Computed values

Calculations on YAsTe (P4/nmm) (at 3 GPa) with rev-vdW-DF2 yield an electronic density of states near the Fermi level (within about 0.2 eV) of 0.345 states/eV per atom.
Calculations on YMn₂Ga₂ (I4/mmm) with HSE06 (remark: not the ground state; without LO-TO splitting) yield a maximum zone-center phonon frequency (no LO-TO splitting) of 217 1/cm.
Calculations on Au₅In (P4/mmm) with PBEsol yield a V/N of 17.9 Å³/atom.
Calculations on ordered CdNSe₀.₅S₂.₅ (P1) with vdW-DF-cx (remark: doubtful: it includes the strain energy of another functional's geometry) yield an alloy formation enthalpy from the R-3 parent compounds CdNSe₃ and CdNS₃ of -1.197 meV atom⁻¹.
With PET-OMat-S (machine-learned potential), we obtain for Pb₃CdSnS₅ (R3m) (+0.5% uniaxial strain along [0001]) a minimum optical phonon frequency ω_min at the Γ point (imaginary modes negative) of 30.88 1/cm.
With LDA, we obtain for PtCd₃ (Pmmm) a V/N of 17.5 Å³/atom.
Calculations on RbGeP (R3m) with r²SCAN yield an electron effective mass of 0.35 m0.
With r²SCAN, we obtain for SrNi2Si (Pmmn) a minimum optical phonon frequency ω_min at the Γ point (imaginary modes negative) of 68.87 1/cm.
Calculations on Mg₃Hf₂ (R-3m) with r²SCAN yield a lattice constant a of 3.195 Å, a cell length c of 38.48 Å, a ρ of 6.297 g/cm^3 and an average nearest-neighbor distance ⟨dNN⟩ of 3.113 Å.
With r²SCAN, we obtain for TiGeO₄ (I-4m2) (-1% biaxial strain in the (001) plane) a V/N of 10.9 Å³/atom.
Calculations on ordered Mg₀.₂Cd₀.₄Hg₀.₄Se (I-4m2) (-3.6% uniaxial strain along [110]) with HSE06 (remark: without LO-TO splitting) yield a maximum zone-center phonon frequency (no LO-TO splitting) of 301 1/cm.
Calculations on MgAlAsO (Pca21) with r²SCAN yield a V/N of 16.6 Å³/atom.
Calculations on ScZn₂SbSO₅ (P1) with PBEsol yield an electron effective mass of 0.29 m0.
Calculations on MnNi₇ (Fm-3m) with WC yield a calculated electronic band gap of 0.00 eV.
Calculations on TiAuSi2 (P4/mmm) (on the lattice of TiAuAl2) with HSE06 yield a calculated electronic band gap of 0.00 eV.
With r²SCAN, we obtain for Cd₃Mg₃S₂Se₄ (P3m1) (remark: without LO-TO splitting) a maximum zone-center phonon frequency (no LO-TO splitting) of 334 1/cm.
With AK13, we obtain for KLi₂Sb (Fm-3m) a hole effective mass (harmonic mean over directions) of 0.412 m0.
With r²SCAN, we obtain for ordered Ba₂.₅Ca₁.₅Cd (P1) an electronic density of states near the Fermi level (within about 0.4 eV) of 1.150 states/eV per atom, a largest normal-mode wavenumber at the simulation cell's Brillouin-zone center of 124.9 1/cm and an alloy formation enthalpy from the I4/m parent compounds Ca₄Cd and Ba₄Cd of 30.26 meV atom⁻¹.
Calculations on HfTaNbC₃ (I4mm) with r²SCAN yield a lattice constant a of 3.200 Å, a cell length c of 13.55 Å, a ρ of 11.69 g/cm^3 and an average nearest-neighbor distance ⟨dNN⟩ of 2.236 Å.
Calculations on Ti2C (P-3m1) with r²SCAN-L (remark: doubtful) yield an average Fermi velocity of 2.475 10⁵ m/s.
With r²SCAN+SOC, we obtain for InSiTe3 (C2/m) a hole effective mass (harmonic mean over directions) of 0.312 m0.
Calculations on ordered CuIn₀.₅Ga₀.₅Se₁.₅S₀.₅ (P1) with HISS yield a calculated electronic band gap of 1.84 eV.
Calculations on BeMg₂ZnSeTe₃ (Amm2) with vdW-DF3-opt1 yield a hole effective mass (harmonic mean over directions) of 0.338 m0.
With PBEsol, we obtain for Ba₂SrNSb (P4/mmm) (remark: without LO-TO splitting) a maximum zone-center phonon frequency (no LO-TO splitting) of 139 1/cm.
Calculations on Mg2C (Fm-3m) (+0.75% biaxial strain in the (110) plane) with r²SCAN yield a V/N of 13.4 Å³/atom.
Calculations on Ga₃AlB₃N₇ (R3m) with PET-OMAD-S (machine-learned potential) yield a heat of formation of -0.69 eV atom⁻¹.
Calculations on anti-Ruddlesden-Popper Na₄OI₂ with PBEsol yield a heat of formation of -1.37 eV atom⁻¹.
With PET-OMAD-S (machine-learned potential), we obtain for BaCdCuAs₂ (I-4m2) a G_Hill of 23.11 GPa, a Young's modulus (Voigt–Reuss–Hill average) of 60.98 GPa, an elastic constant C11 of 97.77 GPa, an elastic constant C12 of 32.58 GPa, an elastic constant C13 of 43.45 GPa and an elastic constant C33 of 72.92 GPa.
With r²SCAN+D3(BJ), we obtain for ordered Hg₀.₂₅Zn₀.₇₅Te₀.₂₅S₀.₇₅ (Cm) a V/N of 22.8 Å³/atom.
With r²SCAN, we obtain for ordered SrI₀.₅Br₁.₅ (P-4m2) a calculated min. direct gap of 4.317 eV.
Calculations on Ga₂Al (P4/mmm) with AM05 yield an average Fermi velocity of 10.72 10⁵ m/s.
With HSE06, we obtain for Sn2WMoSe8 (P3m1) (on the lattice of Sn2WMoS8) a calculated electronic band gap of 0.00 eV.